First-principles data

crystal, theory, remark, ΔE_elec of reaction [eV], reaction free energy at 200 °C with each gas at 1 bar [eV], reaction free energy at 300 °C with each gas at 1 bar [eV], reaction free energy at 400 °C with each gas at 1 bar [eV]
the reaction Mo(PhMe)2(g) + 6 CH3CH(CH3)OH(g) → Mo(s) + 6 CH3C(CH3)O(g) + 14/3 CH3CHCH2(g), rev-vdW-DF2, "this method missed its lab check, putting depositions too far uphill", 2.50, -1.97, -2.80, -3.62
the reaction Ru(PF3)5(g) + 15 H2(g) → Ru(s) + 5 PH3(g) + 15 HF(g), rev-vdW-DF2, "this method missed its lab check, putting depositions too far uphill", 9.30, 5.86, 4.94, 4.06